Nb6Zn7 [R-3m] (-1.5% biaxial strain in the (0001) plane) was studied in DFT (LDA) (remark: doubtful), where its energy relative to the unstrained cell equals 7.648 meV/atom.

ordered LiCl0.25I0.75 [P3m1] was studied in DFT (LDA), where its lowest optical phonon at the zone centre (negative if imaginary) equals 28.14 cm⁻¹.